otherwise H-covered 4H-SiC(11-20), reaction B(CH3)3(g) → B(CH3)2* + CH3* (dissociative adsorption; B(CH3)2 goes to the C atom and CH3 to the Si atom) at two bonded surface atoms (bare Si and bare C), 1.07 nm² cell
functional: r2SCAN+rVV10
TS distance between the B and C atoms that become bonded: 2.36 Å
TS distance between the C and Si atoms that become bonded: 2.58 Å
R(B-C) in the transition-state geometry, bond broken: 1.63 Å
lower bound on the TS imaginary frequency: 131 cm-1